We ran PET-MAD-S 1.6+D3(BJ) (machine-learned potential) on cuprous cyanide (space group P6mm) (remark: doubtful: it relaxed to a cell whose proportions differ from the given one's by over 8%) and found that its formation energy is 0.33 eV atom⁻¹. When CuCN (phase not stated) is measured, the formation enthalpy is 96.2 kJ/mol (298 K).
When Ru3Ga (space group Pm-3m) is calculated with revTPSS, the formation energy is 0.12 eV atom⁻¹.
When BCl5GeH3NSi (space group P2_1/m) is calculated with r²SCAN+rVV10, the formation energy is -0.85 eV atom⁻¹.
We ran AM05 on AlCuTi4 (space group P4/mmm) (remark: doubtful: it includes the strain energy of another functional's geometry) and found that its formation energy is -0.18 eV atom⁻¹.
We ran PET-OMat-S (machine-learned potential) on ZrV2Te4 (space group C2/m) (remark: not the ground state) and found that its formation energy is -0.51 eV atom⁻¹.
We ran r2SCAN on As3Ga2In2Sb (space group Fmm2) and found that its formation energy is -0.34 eV atom⁻¹.
We ran r2SCAN on NpCo2 (space group Fd-3m) and found that its formation energy is 0.20 eV atom⁻¹.
We ran LDA on Ag2Bi2O2SSe (space group P4mm) and found that its formation energy is -0.85 eV atom⁻¹.